- Hf2Ta2C3 in C2/m: DFT (r2SCAN) resistivity times mean free path along worst axis 32.0 ×10⁻¹⁶ Ω m²
- LaPtGe in P$\bar{6}$m2: DFT (r2SCAN) resistivity times mean free path along worst axis 84.9 ×10⁻¹⁶ Ω m²
- Hf3Co4P4 in Immm: DFT (r2SCAN) resistivity times mean free path along worst axis 86.7 ×10⁻¹⁶ Ω m²
- Ba$_{2}$Mg$_{6}$AgGa in R$\bar{3}$m: DFT (r2SCAN) resistivity times mean free path along worst axis 47.8 ×10⁻¹⁶ Ω m²
- Sc$_{5}$Zr$_{4}$ in I4/mmm: DFT (r2SCAN) resistivity times mean free path along worst axis 30.7 ×10⁻¹⁶ Ω m²
- FeCoPt in P6$_{3}$/mmc: DFT (r2SCAN) resistivity times mean free path along worst axis 18.0 ×10⁻¹⁶ Ω m², spin polarisation of current 68 %
- Au$_{5}$ZnSn in P4/mmm: DFT (r2SCAN) resistivity times mean free path along worst axis 11.3 ×10⁻¹⁶ Ω m²
- Sc$_{2}$Ir$_{2}$GaAl$_{3}$ in Cm: DFT (r2SCAN) resistivity times mean free path along worst axis 15.2 ×10⁻¹⁶ Ω m²
- CuNiSe$_{3}$ in C2/m: DFT (r2SCAN) resistivity times mean free path along worst axis 58.5 ×10⁻¹⁶ Ω m²
- Fe$_{2}$MnGa in I4/mmm: DFT (r2SCAN) resistivity times mean free path along worst axis 28.4 ×10⁻¹⁶ Ω m²
- VRu2Ir in Amm2: DFT (r2SCAN) resistivity times mean free path along worst axis 11.9 ×10⁻¹⁶ Ω m², spin polarisation of current 19 %
- Rh$_{4}$Pt$_{5}$Zn in P4/mmm: DFT (r2SCAN) resistivity times mean free path along worst axis 18.1 ×10⁻¹⁶ Ω m²
- NbAu$_{3}$ in P4/mmm: DFT (r2SCAN) resistivity times mean free path along worst axis 17.0 ×10⁻¹⁶ Ω m²
- SrZrNi$_{2}$As$_{2}$ in P6$_{3}$/mmc: DFT (r2SCAN) resistivity times mean free path along worst axis 221 ×10⁻¹⁶ Ω m²
- La$_{10}$MgGa$_{9}$O$_{30}$ in P$\bar{1}$: DFT (r2SCAN) resistivity times mean free path along worst axis 88.1 ×10⁻¹⁶ Ω m²
- Ca$_{2}$Pd$_{2}$Ga$_{3}$ in C2/m: DFT (r2SCAN) resistivity times mean free path along worst axis 26.7 ×10⁻¹⁶ Ω m²
- Y2Al in I4/mmm: DFT (r2SCAN) resistivity times mean free path along worst axis 31.7 ×10⁻¹⁶ Ω m²
- AlHf$_{4}$N$_{2}$S in P$\bar{6}$m2: DFT (r2SCAN) resistivity times mean free path along worst axis 32.2 ×10⁻¹⁶ Ω m²
- ScZrAs$_{2}$ in R$\bar{3}$m: DFT (r2SCAN) resistivity times mean free path along worst axis 15.7 ×10⁻¹⁶ Ω m²
- Pd$_{8}$As$_{2}$S in C2/m: DFT (r2SCAN) resistivity times mean free path along worst axis 23.8 ×10⁻¹⁶ Ω m²
- LaYB$_{12}$ in P4/mmm: DFT (r2SCAN) resistivity times mean free path along worst axis 16.6 ×10⁻¹⁶ Ω m²
- VW$_{4}$Mo in C2/m: DFT (r2SCAN) resistivity times mean free path along worst axis 10.4 ×10⁻¹⁶ Ω m²
- Ca$_{2}$AgIn$_{7}$ in P$\bar{4}$m2: DFT (r2SCAN) resistivity times mean free path along worst axis 91.2 ×10⁻¹⁶ Ω m²
- Mg$_{16}$AuZn$_{12}$ in Cm: DFT (r2SCAN) resistivity times mean free path along worst axis 21.1 ×10⁻¹⁶ Ω m²
- BaFe$_{2}$AsN$_{2}$ in P2$_{1}$/m: DFT (r2SCAN) resistivity times mean free path along worst axis 232 ×10⁻¹⁶ Ω m²
- HfZrTiRh in Imm2: DFT (r2SCAN) resistivity times mean free path along worst axis 31.7 ×10⁻¹⁶ Ω m²
- CaYPd$_{2}$Si$_{4}$ in Amm2: DFT (r2SCAN) resistivity times mean free path along worst axis 26.3 ×10⁻¹⁶ Ω m²
- Mg$_{8}$PdCu$_{2}$ in C2/m: DFT (r2SCAN) resistivity times mean free path along worst axis 14.9 ×10⁻¹⁶ Ω m²
- CaIn$_{6}$Sn$_{2}$ in P$\bar{3}$m1: DFT (r2SCAN) resistivity times mean free path along worst axis 30.7 ×10⁻¹⁶ Ω m²
- Ni6GeB2 in Immm: DFT (r2SCAN) resistivity times mean free path along worst axis 15.5 ×10⁻¹⁶ Ω m²
- Y2Cu2Sn in Immm: DFT (r2SCAN) resistivity times mean free path along worst axis 22.1 ×10⁻¹⁶ Ω m², spin polarisation of current -4 %
- VFe$_{3}$Pt$_{4}$ in Pmma: DFT (r2SCAN) resistivity times mean free path along worst axis 17.4 ×10⁻¹⁶ Ω m², spin polarisation of current 39 %